Within DFT-PBEsol, hexagonal KRh6Sb4 (P-6m2) is found to have a product λ⟨ω²⟩ of EPC constant and mean square phonon frequency of 101 meV² and an Allen–Dynes logarithmic average frequency of 14.6 meV.
Within DFT-PBEsol, hexagonal Mg2PtSi (P63/mmc) is found to have a product λ⟨ω²⟩ of EPC constant and mean square phonon frequency of 150 meV² and an Allen–Dynes logarithmic average frequency of 17.2 meV.
Within DFT-r2SCAN, hexagonal YbAuBi (P63mc) is found to have a product λ⟨ω²⟩ of EPC constant and mean square phonon frequency of 14 meV² and a r2SCAN logarithmically averaged phonon energy ħω_log of 5.3 meV.
Ta2NbRu (Fm-3m) was studied in DFT-PBEsol, where its product λ⟨ω²⟩ of EPC constant and mean square phonon frequency equals 124 meV² and its Allen–Dynes logarithmic average frequency equals 18.8 meV.
Sc4CS2 (Cmmm) was studied in DFT-r2SCAN, where its product λ⟨ω²⟩ of EPC constant and mean square phonon frequency equals 306 meV² and its r2SCAN logarithmically averaged phonon energy ħω_log equals 28.2 meV.
Within DFT-PBEsol, tetragonal Cu3AsSe4 (I-42m) is found to have a product λ⟨ω²⟩ of EPC constant and mean square phonon frequency of 61 meV² and an Allen–Dynes logarithmic average frequency of 10.9 meV.
rhombohedral Zr3O (R-3c) was studied in DFT-PBEsol, where its product λ⟨ω²⟩ of EPC constant and mean square phonon frequency equals 121 meV² and its Allen–Dynes logarithmic average frequency equals 18.0 meV.
Within DFT-PBEsol, cubic RuOsSi2 (Fm-3m) is found to have a product λ⟨ω²⟩ of EPC constant and mean square phonon frequency of 106 meV² and an Allen–Dynes logarithmic average frequency of 18.1 meV.
Within DFT-PBEsol, cubic YbAu (Pm-3m) is found to have a product λ⟨ω²⟩ of EPC constant and mean square phonon frequency of 13 meV² and an Allen–Dynes logarithmic average frequency of 7.0 meV.
Within DFT-r2SCAN, tetragonal LuYRh2 (P4/mmm) is found to have a product λ⟨ω²⟩ of EPC constant and mean square phonon frequency of 16 meV² and a r2SCAN logarithmically averaged phonon energy ħω_log of 11.4 meV.
Within DFT-PBEsol, tetragonal RhCuH (P4/mmm) is found to have a product λ⟨ω²⟩ of EPC constant and mean square phonon frequency of 510 meV² and an Allen–Dynes logarithmic average frequency of 17.4 meV.
trigonal YAlI (P-3m1) was studied in DFT-PBEsol, where its product λ⟨ω²⟩ of EPC constant and mean square phonon frequency equals 109 meV² and its Allen–Dynes logarithmic average frequency equals 17.1 meV.